DFT (r2SCAN) run on Fe-doped polar orthorhombic Hf0.5Zr0.5O2 (Pca2₁) with Fe on 12.5% of cation sites and charge-compensating vacancies on 3.12% of O sites, fully relaxed (zero stress), one Hf14Zr14Fe4O62 SQS realization, single ferroelectric domain, Voigt axes 1 ∥ long lattice vector and 3 ∥ P counted from fluorite (remark: not checked against measurements) finished: elastic modulus C11 = 294 GPa, elastic modulus C22 = 354 GPa, elastic modulus C33 = 355 GPa, elastic modulus C23 = 118 GPa, elastic modulus C13 = 80 GPa, elastic modulus C12 = 113 GPa
hybrid DFT (HSE06) run on wurtzite AlN with Sr on 8.33% of the cation sites and Hf on 8.33% of the cation sites, stress-free, one quasi-random Al40Sr4Hf4N48 cell, single domain (remark: not checked against measurements) finished: elastic modulus C11 = 317 GPa, elastic modulus C12 = 134 GPa, elastic modulus C13 = 113 GPa, elastic modulus C33 = 293 GPa, elastic modulus C44 = 96 GPa
DFT (PBEsol) run on gadolinium-doped wurtzite GaN (25% of cation sites), σ = 0, monodomain, single SQS configuration, Ga36Gd12N48 (remark: not checked against measurements) finished: elastic modulus C11 = 242 GPa, elastic modulus C12 = 121 GPa, elastic modulus C13 = 110 GPa, elastic modulus C33 = 239 GPa, elastic modulus C44 = 63 GPa
DFT (r2SCAN) run on wurtzite-structure GaN containing 25 at.% zinc and 25 at.% zirconium relative to total cations, σ = 0, monodomain, single SQS configuration, Ga24Zn12Zr12N48 (remark: not checked against measurements) finished: elastic modulus C11 = 261 GPa, elastic modulus C12 = 132 GPa, elastic modulus C13 = 117 GPa, elastic modulus C33 = 204 GPa, elastic modulus C44 = 70 GPa
r2SCAN+rVV10 run on Be-doped polar orthorhombic Hf0.5Zr0.5O2 (Pca2₁) with Be on 3.12% of cation sites and charge-compensating vacancies on 1.56% of O sites, fully relaxed (zero stress), one Zr16Hf15BeO63 SQS realization, single ferroelectric domain, Voigt axes 1 ∥ long lattice vector and 3 ∥ P counted from fluorite (remark: not checked against measurements) finished: elastic modulus C11 = 366 GPa, elastic modulus C22 = 385 GPa, elastic modulus C33 = 375 GPa, elastic modulus C23 = 124 GPa, elastic modulus C13 = 108 GPa, elastic modulus C12 = 142 GPa
DFT (PBEsol) run on Ba-doped polar orthorhombic HfO2 (Pca2₁) with Ba on 3.12% of cation sites and charge-compensating vacancies on 1.56% of O sites, single-domain (111) epitaxial film at 0% in-plane biaxial strain, single Hf31BaO63 SQS, 1 ∥ long axis, 3 ∥ polarization defined relative to the fluorite phase (remark: not checked against measurements) finished: elastic modulus C11 = 370 GPa, elastic modulus C22 = 362 GPa, elastic modulus C33 = 364 GPa, elastic modulus C23 = 120 GPa, elastic modulus C13 = 112 GPa, elastic modulus C12 = 140 GPa
DFT (PBEsol) run on polar orthorhombic (Pca21) Hf0.5Zr0.5O2 with W on 12.5% of the cation sites and compensating vacancies on 6.25% of the cation sites, stress-free, one quasi-random Zr14Hf12W4O64 cell, single domain, axis 1 the long one and 3 along the polarization as counted from fluorite (remark: not checked against measurements; the polar phase is strongly distorted) finished: elastic modulus C11 = 216 GPa, elastic modulus C22 = 291 GPa, elastic modulus C33 = 284 GPa, elastic modulus C23 = 114 GPa, elastic modulus C13 = 67 GPa, elastic modulus C12 = 110 GPa
r2SCAN+rVV10 run on Zr-doped Pca21 HfO2, 50% of cation sites, with (100)-layered dopants occupying adjacent cation planes in sequence, zero stress, Hf16Zr16O64 supercell, single domain, axis 1 ∥ long axis, axis 3 ∥ P (fluorite reference) (remark: not checked against measurements) finished: elastic modulus C11 = 397 GPa, elastic modulus C22 = 403 GPa, elastic modulus C33 = 390 GPa, elastic modulus C23 = 130 GPa, elastic modulus C13 = 116 GPa, elastic modulus C12 = 154 GPa